Calculated properties

Formula, Space group, Theory, Undoped a-axis Seebeck coefficient at 900 K [μV/K], "Thermopower S (undoped, b direction, 900 K) [μV/K]", Thermoelectric power of the undoped crystal parallel to the c axis at 900 K [μV/K]
Ba2Ag2ZnO2Se2, Cmce, r²SCAN with spin–orbit coupling, -884, -384, -382